First-principles data

| Crystal | Case | Theory | Remark | Result |
|---|---|---|---|---|
| amorphous gallium-zinc oxide (1:5 Ga:Zn) | O atom (of a hydroxyl; neighbours Zn at 2.01 Å (which has 4 O), Zn at 2.05 Å (4 O), Zn at 2.16 Å (4 O); H at 1.002 Å; 1.0 Å from the defect) at interstitial H (charge +1; as a hydroxyl; nearest metals Zn at 2.3 Å, Zn at 2.3 Å, Zn at 2.4 Å, Zn at 2.6 Å and Zn at 2.9 Å), broadening = 1 eV, energy calibrated to expt. ZnO peak | r2SCAN with a full core hole | such values missed their lab check; a learned potential made the glass | onset of the O K-edge absorption (where the cross-section reaches 0.25 Mb) 533.70 eV; centroid of the O K-edge absorption (over 528 to 548 eV) 539.24 eV; peak energy of the O K-edge absorption (1st of 3 peaks) 535.8 eV; peak energy of the O K-edge absorption (2nd of 3 peaks) 538.9 eV; peak energy of the O K-edge absorption (3rd of 3 peaks) 545.3 eV |
| amorphous indium-gallium oxide (1:2 In:Ga) | O atom (of a hydroxyl; neighbours Ga at 1.95 Å (which has 5 O), Ga at 2.06 Å (5 O), In at 2.39 Å (6 O); H at 0.973 Å; 0.97 Å from the defect) at interstitial H (charge +1; as a hydroxyl; nearest metals Ga at 2.3 Å, Ga at 2.4 Å, In at 2.8 Å, Ga at 3.0 Å and Ga at 3.0 Å), broadening = 1 eV, energy calibrated to expt. ZnO peak | r2SCAN with half a core hole | such values missed their lab check; a learned potential made the glass | onset of the O K-edge absorption (where the cross-section reaches 0.25 Mb) 534.51 eV; centroid of the O K-edge absorption (over 528 to 548 eV) 540.40 eV; peak energy of the O K-edge absorption (1st of 3 peaks) 537.5 eV; peak energy of the O K-edge absorption (2nd of 3 peaks) 539.1 eV; peak energy of the O K-edge absorption (3rd of 3 peaks) 540.4 eV |
| amorphous InGaZnO4 generated with a cooling rate of 270 K/ps | O atom (neighbours Ga at 1.85 Å (which has 4 O), Ga at 1.89 Å (4 O), In at 2.09 Å (5 O)), pristine structure from quench run 6, 1 eV line broadening, absolute energy scale set by the measured peak of ZnO | LAK with a full core hole on r2SCAN geometries | such values missed their lab check; a learned potential made the glass | onset of the O K-edge absorption (where the cross-section reaches 0.25 Mb) 532.41 eV; centroid of the O K-edge absorption (over 528 to 548 eV) 538.78 eV; peak energy of the O K-edge absorption (1st of 3 peaks) 534.5 eV; peak energy of the O K-edge absorption (2nd of 3 peaks) 542.2 eV; peak energy of the O K-edge absorption (3rd of 3 peaks) 544.0 eV |
| amorphous In-Ga-Zn oxide (In:Ga:Zn = 1:3:6) | O atom (neighbours Zn at 2.04 Å (which has 5 O), Zn at 2.07 Å (4 O), In at 2.08 Å (5 O), Zn at 2.15 Å (4 O); 2.41 Å from the defect) at an O vacancy (charge +2; the missing O was bonded to 1 In and 3 Zn; nearest metals Zn at 2.2 Å, Zn at 2.2 Å, Zn at 2.3 Å, In at 2.4 Å and Zn at 3.0 Å), 1 eV broadening, energy scale calibrated to ZnO's measured peak | r2SCAN with a full core hole | such values missed their lab check; a learned potential made the glass; includes a lasting rearrangement of the glass | onset of the O K-edge absorption (where the cross-section reaches 0.25 Mb) 531.43 eV; centroid of the O K-edge absorption (over 528 to 548 eV) 538.47 eV; peak energy of the O K-edge absorption (1st of 4 peaks) 533.5 eV; peak energy of the O K-edge absorption (2nd of 4 peaks) 536.1 eV; peak energy of the O K-edge absorption (3rd of 4 peaks) 540.3 eV; peak energy of the O K-edge absorption (4th of 4 peaks) 546.3 eV |